Calculated properties

[PBEsol] MnNb6Rh (Pm-3, No. 200), Au_Rh defect, sublattice concentration 1/4: average DOS within approximately ±0.4 eV of the Fermi level = 0.934 states/eV per atom
[HSE06] BiGaO3 (Pnma, No. 62): volume = 11.6 Å3/atom
[optB88-vdW] fergusonite NbO4Y (C2/c, No. 15), In_Y defect, sublattice concentration 1/4 (remark: doubtful: it includes the strain energy of another functional's geometry): substitution energy E_sub = 6.52 eV
[r²SCAN+rVV10] NbWIrO9 (P3), neutral O interstitial, 36-atom cell, from the pure elements (remark: doubtful: it includes the strain energy of another functional's geometry): formation energy = 1.05 eV
[r2SCAN] Al6As3GaP4 (Imm2, No. 44), Si_P defect (site 2 of 2), sublattice concentration 1/8: substitution energy E_sub = 2.84 eV
[r2SCAN] STe7W4 (Pm, No. 6), As_Te defect (site 6 of 7), sublattice concentration 1/14 (remark: doubtful: the moment doesn't fit the electron count, so bands are partly filled on this k-mesh): M_tot per cell = 0.750 μB, maximum atom-resolved spin moment = 0.147 μB
[r²SCAN+SOC] Ca2Rh3Zn (R-3m, No. 166), neutral Zn_Rh defect, 24 atoms per supercell, pure elements as reference: formation energy = -0.17 eV
[HSE06] Mo3Te8V (Pmm2, No. 25): average DOS within approximately ±0.4 eV of the Fermi level = 0.226 states/eV per atom, spin polarization ratio near the Fermi energy = -13.84 %, maximum atom-resolved spin moment = 1.691 μB
[HSE06] AgNaS4SnZn (I-4, No. 82): volume = 24.0 Å3/atom
[vdW-DF-cx] (100) CsSe2V surface (C2/c, No. 15), d_slab = 10.5 Å (remark: doubtful: it includes the strain energy of another functional's geometry): surface energy per unit area = 0.28 J m-2
[HSE06] O6Ta2V (C2/m, No. 12), S_O defect (next to 1 Ta), sublattice concentration 1/24: calculated widest DOS gap near the Fermi level E_F = 2.115 eV, calculated energy gap between occupied and unoccupied states = 2.115 eV, M_tot per cell = 12 μB, maximum atom-resolved spin moment = 2.459 μB
[r²SCAN+D3(BJ)] PtTa2Se6 (C2/m), sheet, 1 layer: cleavage energy = 0.44 J m-2
[r2SCAN] (110) BaCa3Se4 surface (P4/mmm, No. 123), d_slab = 9.2 Å: calculated energy band gap = 2.48 eV
[r2SCAN] Au3CuPd2 (C2/m, No. 12): unit-cell parameter a = 4.077 Å, lattice constant b = 12.24 Å, c-axis length = 7.528 Å
[rev-vdW-DF2] Pt3Cu2 (P4/m), (110) surface, 12.9 Å film: average DOS within approximately ±0.2 eV of the Fermi level = 0.981 states/eV per atom
[PBEsol] BiIn3Mg12 (P4/mmm, No. 123), neutral V_Mg defect (site 1 of 5), 32 atoms per supercell, pure elements as reference: formation energy = 0.87 eV
[r2SCAN] AlB2P3 (P6_3mc, No. 186), Ge_B defect (site 2 of 2), sublattice concentration 1/16: unit-cell parameter a = 3.426 Å, c-axis length = 17.45 Å, average distance from the dopant site to its 4 nearest neighbors = 2.289 Å, volume change per atom = 2.462 %
[HSE06] BrCsGeI2 (P1, No. 1), neutral I_Ge defect, 30 atoms per supercell, pure elements as reference (remark: doubtful: it includes the strain energy of another functional's geometry): formation energy = 2.17 eV
[HISS] CaCuPtGe2 (I-4m2), neutral Ca vacancy, 25-atom cell: average DOS within approximately ±0.4 eV of the Fermi level = 0.352 states/eV per atom
[r2SCAN] HfVS4 (P-3m1), Bi substituting for Hf, 1 in 6: average DOS within approximately ±0.4 eV of the Fermi level = 0.456 states/eV per atom, spin polarization ratio near the Fermi energy = 73.03 %, M_tot per cell = 6.131 μB, maximum atom-resolved spin moment = 1.309 μB
[PET-MAD-S 1.6+D3(BJ) (machine-learned potential)] AsIn8P2Sb5 (Cm, No. 8): E_form = -0.23 eV atom⁻¹
[PET-OMat-S (machine-learned potential)] (100) GeHfNi surface (Pnma, No. 62), d_slab = 6.4 Å: surface energy per unit area = 2.05 J m-2
[HSE12] F6InRh (C2/m, No. 12), two-dimensional (2D) nanosheet, 2-layer: calculated energy band gap = 4.74 eV
[PBEsol] Mo5W3 (Im-3m, No. 229), neutral V_Mo defect (next to 2 Mo and 6 W), cell size N_atoms = 32: average DOS within approximately ±0.4 eV of the Fermi level = 0.545 states/eV per atom